Calculated properties

At the r²SCAN level, Cs2Au3 [Immm] shows a width of the spectral range with hyperbolic behavior of 0.44 eV, a C* (CIE L*C*h) of 6, a perceptual lightness L* of 64, an a* (redness/greenness) of 6, a b* (yellowness/blueness) of -1 and a plasma energy (minimum over polarisation directions) of 1.31 eV.

According to r²SCAN, CdRh2O4 [Fd-3m] has a density ρ of 7.46 g/cc, a signed distance to the hull of all other phases (positive above) of -52 meV atom⁻¹ and an E_coh per atom of 4.38 eV per atom.